Simulation summary

Calculations on the etch step (*O)3Si(SH) + HF(g) → (*O)2SiF(SH) + *OH (HF breaking the Si-O back bond) on hydroxylated (101) face of α-cristobalite (SiO$_2$) bearing 4.9 Q³ silanols per nm² (in-plane cell area of 1.63 nm²) with HSE06-D3(BJ)//r²SCAN+rVV10 with a ωB97M-V cluster correction (remark: not checked against measurements) yield a reactant adsorption energy (negative if bound) of -0.53 eV and a product energy relative to the separated reactants of 0.63 eV.

With scalar-relativistic r²SCAN, we obtain for an isolated neutral Si–Co atom pair (lowest state identified, spin-unrestricted SCF) an expectation value of S² at a separation of 0.5 Å of 3.75, an expectation value of S² at a separation of 0.6 Å of 3.75, an expectation value of S² at a separation of 0.7 Å of 3.75, an expectation value of S² at a separation of 0.8 Å of 3.75, an expectation value of S² at a separation of 0.9 Å of 0.77 and an expectation value of S² at a separation of 1 Å of 0.77.

Calculations on the reaction GeCl2(g) → GeCl2* (addition to dangling bonds; the Ge atom bridges the two sites) at two neighbouring rebonded atoms at a step's foot (bare Si and bare Si) on 2×1-reconstructed Si(001) with rebonded SB steps, otherwise H-terminated (surface supercell of 4.73 nm²) with ωB97M-V//r²SCAN+rVV10 (remark: not checked against measurements; one of the step's bonds has already formed) yield an adsorption energy before reaction (negative if bound) of -2.89 eV.

Calculations on an F atom (bonded to Zn and In of the surface) of reacted NF3 (split into NO (with O from the slab, on O), F (on In and Zn) and 2 × F (on Ga)) on clean amorphous InGaZnO$_4$ (surface coverage 0.86 nm⁻²) with HSE06 ΔSCF on r²SCAN+rVV10 geometries (remark: its lab check passed, but had no case like this; one small patch, and a learned potential made the glass; other products may be lower) yield a F 1s BE (vs. E$_{vac}$ of the adsorbate-free surface, one-point calibration to experiment) of 690.88 eV.

With HSE06-D3(BJ)//r²SCAN+rVV10, we obtain for the reaction AlBr* + F* + SiBr4(g) → AlBr2* + SiFBr3(g) at a top Al atom (originally bonded to 5 F) on amorphous AlF$_3$ (cell area 1.39 nm²) (remark: not checked against measurements; one site of one small amorphous model) an energy of reaction for ligand uptake of -0.09 eV.

With DFT-HSE06, we obtain for beryllium- and tin-codoped wurtzite AlN, with 25% and 25% of cation sites occupied, respectively (fully relaxed, single Al$_{24}$Be$_{12}$Sn$_{12}$N$_{48}$ SQS) a static dielectric constant perpendicular to c at fixed strain of 10.29 and a clamped static relative permittivity along the c axis of 11.92.

Calculations on the etch step *HfF2 + *O + HF(g) + H2O(g) → *HfF2-F + *O-H + H2O(g) (HF splitting its H-F bond over HfF2 and O, with H2O as the proton's relay) on fluorinated monoclinic HfO2(001), with 7.6 bridging F per nm² (cell area 1.06 nm²) with rev-vdW-DF2//r²SCAN+rVV10 (remark: not checked against measurements; the surface is metastable, as it has a lower form) yield a coadsorption energy of the two molecules before reaction (negative = bound) of -1.85 eV, an overall reaction energy, separated reactants to separated products of -1.43 eV, a reaction energy from the separated reactants to the adsorbed products, before desorption of -2.05 eV and a desorption energy of the volatile product of 0.62 eV.

With rev-vdW-DF2, we obtain for HfCp(NMe2)3 adsorbed on bare Ti(0001) (coverage 0.84 per nm², reacted: split into HfC11H21N3 (on Ti) and 2 × H (on Ti), 2 C-H bonds opened) (remark: the same calculation in r2SCAN+rVV10 missed its lab check; the program warned about an electronic state; other products may be lower) a reactive adsorption energy relative to the gas-phase molecule (negative = exothermic) of -5.74 eV.

Calculations on a complex of a substitutional boron impurity at the silicon site and a substitutional carbon impurity at the silicon site (BSi–CSi) in β-Si$_3$N$_4$ (charge +1, Cs symmetry, local vibrational mode: the 3rd highest of 4 found about its light atoms, in a phonon gap) with DFT-r2SCAN (remark: further local modes may be missing) yield a fraction of the mode's kinetic energy localized on the defect's B atom of 0.20, a squared amplitude of the normalised mass-weighted eigenvector on one N atom at a distance of 1.59 Å from the defect B of 0.15, a squared amplitude of the normalized mass-weighted eigenvector on a nearby N atom (larger value of 2 such atoms) of 0.12, a squared amplitude of the normalised mass-weighted eigenvector on one N atom at a distance of 1.58 Å from the defect B of 0.12 and a modal KE fraction (nearby N, lower value of 2) of 0.07.

With r²SCAN+rVV10, we obtain for ZrO$_2$:Fe (Pca2₁, 18.8% cation-site substitution, 4.69% of O sites vacant for charge balance) (zero stress, single Zr$_{26}$Fe$_6$O$_{61}$ SQS, homogeneous polarization switching via the tetragonal phase) (remark: this method missed its lab check; includes an atom's hop to another site; probably an upper bound; an electronic state is unsure; real films switch at far lower fields) an intrinsic switching field from the maximum slope of the energy path, forward of 7.8 MV/cm and an intrinsic coercive field from the maximum slope of the switching path, backward of 18.1 MV/cm.

With DFT-r2SCAN, we obtain for near-interface oxygen vacancy in a-Al$_2$O$_3$/a-InGa$_3$Zn$_2$O$_8$ (2.8 Å from interface 2 in a-InGa$_3$Zn$_2$O$_8$, coordinated by 3 Ga and 1 Zn) (remark: one site in one model; one charge is only metastable; a lower structure may be missing; the same calculation in HSE06 missed its lab check) a trap energy E$_T$ − E$_V$ for the +2/+1 transition, with respect to the a-InGa$_3$Zn$_2$O$_8$ valence band of 2.91 eV.

With DFT-r2SCAN, we obtain for Zr$_5$Pb$_3$Sn (P6$_3$/mcm) (r2SCAN-relaxed structure) a product of bulk resistivity and electron mean free path for current along a, with constant mean free path of 33.7 ×10⁻¹⁶ Ω m², a (ρ₀λ)_c, constant mean free path of 14.8 ×10⁻¹⁶ Ω m² and a ρλ (constant λ, from direction-averaged σ) of 23.6 ×10⁻¹⁶ Ω m².

With DFT-HSE06, we obtain for interstitial O near the interface of amorphous HfO2 on amorphous In3GaZn2O8 (5.9 Å into the amorphous HfO2 from interface 1, bonded to 2 Hf + 1 O at charge +2, bonded to 3 Hf at charge -2, Fermi level at the VBM of amorphous In3GaZn2O8, against O2 molecules) (remark: one site in one model; includes a wider rearrangement of the stack; the defect moves or rebonds away from this site; not converged with the cell's size; not checked against measurements) an E^f (q = +2) of 0.13 eV and an E^f (q = -2) of 3.61 eV.

Calculations on an isolated pair of neutral S and Ga atoms (lowest electronic state found) with scalar-relativistic r²SCAN yield an E(HOMO) at a distance of 1.1 Å of -4.34 eV, an E(HOMO) at a distance of 1.2 Å of -4.77 eV, an E(HOMO) at a distance of 1.3 Å of -5.20 eV, an E(HOMO) at a distance of 1.4 Å of -5.58 eV, an E(HOMO) at a distance of 1.5 Å of -5.91 eV and an E(HOMO) at a distance of 1.6 Å of -6.18 eV.

With HSE06 on r²SCAN geometries, we obtain for an H atom (neighbours In at 1.87 Å (which has 5 O), In at 1.92 Å (5 O); nearest O at 2.31 and 2.58 Å) at an O vacancy holding one H (charge 0; as H on metal; the missing O was bonded to 4 In; nearest metals In at 1.9 Å, In at 2.0 Å, In at 2.4 Å, In at 3.8 Å and In at 3.8 Å) in a-In-Ga-O (cation ratio In:Ga = 3:1) (remark: not checked against measurements; a learned potential made the glass; it may ionize in a larger cell; this form is never the stable one in HSE06) an isotropic hyperfine coupling a$_{iso}$(¹H) of 20 MHz, a smallest-magnitude principal value of the ¹H hyperfine tensor of 18.7 MHz, an intermediate-magnitude principal value of the ¹H hyperfine tensor of 19.1 MHz and an A$_{max}$(¹H) (hyperfine principal value of largest magnitude) of 22.2 MHz.

With HISS, we obtain for an N dangling bond (backed by two Si) near the interface of SiO2 on Si3N4 (5.1 Å into the amorphous Si3N4 from interface 1) (remark: one site in one model; the same calculation in HSE06 missed its lab check) a trap energy E$_T$ − E$_V$ for the 0/-1 transition, with respect to the a-Si$_3$N$_4$ valence band of 1.81 eV.

Calculations on H migration by the interstitial mechanism in TaN (P-62m) (no tunneling, in the fastest direction, along [001], under 1 bar of H2, as if the solution stayed dilute and no compound formed) with r²SCAN+rVV10 + harmonic transition-state theory on rescaled r²SCAN geometries and vibrations (remark: not checked against measurements) yield a log10 permeability in atoms/(m·s) at 100 °C of -25.5, a log10 permeability in atoms/(m·s) at 400 °C of -5.5 and a log10 permeability in atoms/(m·s) at 800 °C of 3.8.

Calculations on SiBr$_3$Cl adsorbate on Mo$_3$Si(110), Si-terminated with optB88-vdW//rev-vdW-DF2 (remark: the same calculation in rev-vdW-DF2 missed its lab check) yield a binding energy to the surface (negative if bound) of -0.71 eV and a reaction energy of formation from gaseous HCl, SiH$_4$, HBr and H$_2$ of -3.83 eV.

Calculations on polar orthorhombic (Pca21) HfO2 with Sc on 6.25% of the cation sites, compensating vacancies on 1.56% of the O sites and uncompensated vacancies on 1.56% of the O sites (stress-free, one quasi-random Hf30Sc2O62 cell) with DFT-r2SCAN (remark: not checked against measurements) yield a unit-cell edge length a of 5.235 Å, a b lattice parameter of 5.026 Å and a unit-cell edge c of 5.063 Å.

With optB88-vdW//rev-vdW-DF2, we obtain for MoBr$_4$ on the (110) surface of molybdenum precovered with 5.3 iodine atoms per nm² (A = 1.12 nm²) (remark: the same calculation in rev-vdW-DF2 missed its lab check on clean surfaces; the layer rearranges into a higher form than its reference, and a lower one may exist) a binding energy to the surface (negative if bound) of -2.97 eV.

Calculations on MoCl$_3$(ads) on β-Mo$_2$N(001) (Mo/N-term.) with detailed balance with unit sticking on r²SCAN+rVV10//rev-vdW-DF2 (remark: the same calculation in rev-vdW-DF2 missed its lab check on binding energies; some starts fell apart, so it may be short-lived) yield a log10(k$_d$/s⁻¹) for desorption at 200 °C of -37.4, a log10(k$_d$/s⁻¹) for desorption at 300 °C of -27.7 and a log10(k$_d$/s⁻¹) for desorption at 400 °C of -20.9.

With ωB97X-D3(BJ), we obtain for gaseous NbF4⁻ (singlet, anion of: niobium tetrafluoride) a Hirshfeld charge q(Nb) of 0.41 e and a charge on each fluorine atom by Hirshfeld partitioning of -0.35 e.

Calculations on Zn in place of one Ir atom 1.8 Å below the Ir(100) surface with rev-vdW-DF2 (remark: this method missed its lab check on pure metals; the real surface reconstructs, unlike this one) yield an E$_f$(Zn_Ir) with respect to solid Zn and Ir of 0.07 eV and a ΔE$_{seg}$ (this site minus the equivalent site at 3.8 Å depth) of 0.01 eV.

Calculations on an ordered monolayer of the thiol C12H26S (R-SH → RS* + ½ H2, R = dodecyl) on unmodified ruthenium (0001) with BEEF-vdW on rev-vdW-DF2 geometries (remark: this kind of calculation missed its lab check) yield a SAM packing density with the lowest energy per adsorbate (3.97 vs 4.54 vs 5.29) of 5.29 molecules/nm².

With r²SCAN+rVV10 on rescaled rev-vdW-DF2 geometries, we obtain for substitutional O at the Al site 4.2 Å below the Al/Ni-terminated NiAl(110) surface (structural relaxation displaces oxygen from the site) (remark: the same calculation in rev-vdW-DF2 missed its lab check on pure metals) a ΔE for host + H$_2$O(g) → host with O replacing one Al + H$_2$(g) + Al(s) of 3.76 eV.

With r²SCAN-D4//ωB97X-D3(BJ), we obtain for the gas-phase dissociation MoO2(OiPr) → MoO2 + OiPr (remark: not checked against measurements) a bond dissociation energy D_0 of 4.49 eV.

With DFT-HSE06, we obtain for a substitutional carbon impurity at the oxygen site (CO) in ordered Hf$_{0.5}$Zr$_{0.5}$O$_2$ (Pc) (atomically ordered alloy, global-minimum geometry for each charge state q) (remark: not checked against measurements) a ΔV$_{rel}$ (q = -2, E$_F$ = E$_V$) of 8.1 Å³, a trace of the relaxation volume tensor for q = -2, E$_F$ at the CBM of 4.6 Å³, a strain derivative of the defect formation energy, dE_f/dε, for biaxial tension in the (001) plane, q = -2, E$_F$ at the VBM of -114 meV/% and a ∂E$_{form}$/∂ε for [100] uniaxial loading with free lateral relaxation, tensile strain positive, charge -2, Fermi energy at the VBM of 17 meV/%.

With r²SCAN+rVV10//rev-vdW-DF2, we obtain for CH$_3$CHCH$_2$* → CH$_3$CHCH* + H* on Al/Co-terminated CoAl(110) (remark: the same calculation in rev-vdW-DF2 missed its lab check; the slab's lower magnetic state isn't used) a forward activation barrier from the adsorbed reactant of 0.27 eV and a transition-state energy relative to the gas-phase reactant of -1.40 eV.

With r²SCAN-D4//ωB97X-D3(BJ), we obtain for the electron-induced heterolytic cleavage MgI(NH$_2$) → Mg(NH$_2$)⁺ + I⁻ in the gas phase (remark: not checked against measurements) an E$_{th}$ (thermochemical, 0 K) of 7.64 eV.

With RPBE on rescaled r²SCAN geometries, we obtain for the substitutional Mg-F pair (both on Cu sites) in Cu (Fm-3m) (108-site supercell, pair separation 4.25 Å, lattice-site separation 4.37 Å, 2 common host neighbors) (remark: the same calculation in r2SCAN missed its lab check on indium's pairs in Cu and Ag) an E$_b$ (positive if bound) of 0.011 eV.

Calculations on a substitutional manganese impurity at the gallium site (MnGa) in β-Ga$_2$O$_3$ (on Ga bonded to 6 O at 2.00 Å on average, magnetization 4 μB per cell at charge 0 and 5 μB per cell at charge -1) with DFT-r2SCAN (remark: from an extrapolated curve; such barriers missed their lab check, and real ones can be far lower) yield a classical barrier for electron capture at charge state 0 (configuration-coordinate diagram) of 0.23 eV and a nonradiative electron capture barrier in the Marcus approximation, charge state 0 before capture of 0.22 eV.

Calculations on an N vacancy near the interface of Si4O5N2 on Si(001) (4.1 Å into the amorphous Si4O5N2 from interface 1, at a site bonded to 3 Si) with TASK (remark: one site in one model; the defect moves or rebonds away from this site; includes a wider rearrangement of the stack; the same calculation in HSE06 missed its lab check) yield a Hubbard U of the defect level, U_eff, with q = 0 as the middle charge state of 0.81 eV.